At the HSE06 level, a (001)-oriented surface of Ti2NbAl9 (Immm, orthorhombic) (film 17.2 angstroms in thickness) shows a mean density of states in a window of roughly ±0.2 eV centred on EF of 0.357 states/eV per atom. According to r²SCAN, P substituting for N in CaLa2SnN (P2/m) (1 in 6) has a lattice parameter a of 5.001 Å, a lattice constant b of 5.182 Å, a lattice constant c of 5.179 Å, an avg. dopant–NN distance (6 neighbors) of 2.739 Å and a ΔV/V (per-atom volumes) of 4.519 %. According to rSCAN, infinite-layer CaFeO2 (P4/mmm, tetragonal) (remark: doubtful: the run may have ended in a false, metastable or unconverged electronic or spin state) has a mean density of states in a window of roughly ±0.4 eV centred on EF of 0.611 states/eV per atom and an electron spin polarization in an energy window around EF of -99.99 %. At the HSE06 level, Co5In2Ni (Cm) shows a magnetic moment per atom of 1.32 μB per atom.